| formula | symmetry | system | method | remark | average Fermi velocity [×10⁵ m/s] |
|---|---|---|---|---|---|
| B2 TiRe | - | structure optimized with r2SCAN | HSE06 hybrid DFT | - | 8.39 |
| Y2Ni12P7 | P-6 | structure optimized with r2SCAN | DFT (PBEsol) | - | 1.96 |
| Li | Fm-3m | r2SCAN structure | HSE06 hybrid DFT | - | 10.1 |
| TaCoSi | Pnma | structure optimized with r2SCAN, axes chosen so that c > a > b | DFT (PBEsol) | - | 2.25 |
| LuNi2B2C | I4/mmm | structure optimized with r2SCAN | r2SCAN+SOC | - | 4.44 |
| BaSi2 | P6/mmm | structure optimized with r2SCAN | LAK | the lattice has imaginary phonons at 295 K in one or more functionals | 7.16 |
| BaAl2 | Fd-3m | structure optimized with r2SCAN | r2SCAN+SOC | - | 7.24 |
| YCoGa5 | P4/mmm | structure optimized with r2SCAN | LAK | - | 7.83 |